DFT results

HfTi$_2$GeO$_8$ (#10), F$_{\mathrm{O}}$ (next to 1 Ge and 2 Ti), on 1 of 16 sublattice sites | DFT-PBE (remark: doubtful: the moment doesn't fit the electron count, so bands are partly filled on this k-mesh) | cell spin magnetic moment: 0.784 Bohr magnetons | largest atomic spin magnetic moment: 0.210 Bohr magnetons
wurtzite MgTe (#186), Ga$_{\mathrm{Mg}}$, on 1 of 18 sublattice sites | mBJ (remark: doubtful) | cell spin magnetic moment: 0.965 Bohr magnetons
Mg4SnSiO8 (F-43m), neutral Si-on-Mg antisite, 28-atom cell | DFT-r2SCAN (remark: doubtful: the moment doesn't fit the electron count, so bands are partly filled on this k-mesh) | cell spin magnetic moment: 1.087 Bohr magnetons | largest atomic spin magnetic moment: 0.299 Bohr magnetons
ordered W$_{0.5}$Mo$_{0.5}$SSe (#187), neutral Mo$_{\mathrm{Se}}$, cell size N$_{atoms}$ = 24 | DFT-PBE | cell spin magnetic moment: 2 Bohr magnetons | largest atomic spin magnetic moment: 1.406 Bohr magnetons
rutile TiO2 (P42/mnm), F substituting for O, 1 in 16 | HSEsol (remark: doubtful) | cell spin magnetic moment: 1 Bohr magnetons
HfSiO4 (I41/amd), N substituting for O, 1 in 24 | DFT-r2SCAN | cell spin magnetic moment: 1 Bohr magnetons | largest atomic spin magnetic moment: 0.534 Bohr magnetons
Na$_2$SrCdSb$_2$ (#26), neutral Vac$_{\mathrm{Sb}}$ (next to 2 Cd, 6 Na and 1 Sr), cell size N$_{atoms}$ = 24 | DFT-r2SCAN (remark: doubtful) | cell spin magnetic moment: 0.333 Bohr magnetons | largest atomic spin magnetic moment: 0.029 Bohr magnetons
AlB$_3$N$_4$ (#8), Si$_{\mathrm{N}}$ (site 5 of 8), 6.25% Si doping | DFT-PBE (remark: doubtful) | cell spin magnetic moment: 0.124 Bohr magnetons | largest atomic spin magnetic moment: 0.024 Bohr magnetons
In$_4$GaAlN$_6$ (#156), neutral Vac$_{\mathrm{N}}$ (site 6 of 6), cell size N$_{atoms}$ = 36 | DFT-HSE06 (remark: doubtful) | cell spin magnetic moment: 0.500 Bohr magnetons | largest atomic spin magnetic moment: 0.049 Bohr magnetons
GeSi5N8 (I-4), neutral Si vacancy (site 1 of 2), 28-atom cell | DFT-PBE | cell spin magnetic moment: 4 Bohr magnetons | largest atomic spin magnetic moment: 0.480 Bohr magnetons
ordered AlTa$_{0.25}$Nb$_{0.75}$O$_4$ (#71), neutral Vac$_{\mathrm{Al}}$ (site 1 of 2), cell size N$_{atoms}$ = 24 | DFT (LDA) (remark: doubtful: the moment doesn't fit the electron count, so bands are partly filled on this k-mesh) | cell spin magnetic moment: 2.539 Bohr magnetons | largest atomic spin magnetic moment: 0.394 Bohr magnetons
H$_2$Cd$_2$O$_2$BrCl (#156), Se$_{\mathrm{Br}}$, on 1 of 4 sublattice sites | DFT-r2SCAN (remark: doubtful) | cell spin magnetic moment: 0.375 Bohr magnetons | largest atomic spin magnetic moment: 0.184 Bohr magnetons
lonsdaleite (C), Ga$_{\mathrm{C}}$, on 1 of 72 sublattice sites | r2SCAN+D3(BJ) (remark: doubtful: the moment doesn't fit the electron count, so bands are partly filled on this k-mesh) | cell spin magnetic moment: 0.544 Bohr magnetons | largest atomic spin magnetic moment: 0.047 Bohr magnetons
cubic K2SiF6 (Fm-3m), neutral H interstitial, 36-atom cell | DFT (LDA) | cell spin magnetic moment: 1 Bohr magnetons | largest atomic spin magnetic moment: 0.737 Bohr magnetons
ordered Mg$_{0.5}$Cd$_{0.5}$SO$_4$ (#38), N$_{\mathrm{O}}$ (site 2 of 4), 12.5% N doping | DFT-PBEsol | cell spin magnetic moment: 1 Bohr magnetons | largest atomic spin magnetic moment: 0.515 Bohr magnetons
alpha-CsCl (#221), neutral Vac$_{\mathrm{Cl}}$, cell size N$_{atoms}$ = 32 | DFT-PBE | cell spin magnetic moment: 0.926 Bohr magnetons | largest atomic spin magnetic moment: 0.092 Bohr magnetons